formula & case & theory & remark & ¹⁷O quadrupolar coupling constant C_Q [MHz] \\
\hline
amorphous InGaZnO4 & O atom (bonded to 2 In, 1 Ga and 1 Zn; 3.14 Å from the defect) at an O vacancy (charge 0; the missing O was bonded to 2 In, 1 Ga and 1 Zn; nearest metals In at 2.0 Å, In at 2.1 Å, Ga at 2.4 Å, Zn at 2.4 Å and In at 3.2 Å) & LAK on r²SCAN geometries & such values missed their lab check; a learned potential made the glass & 2.62 \\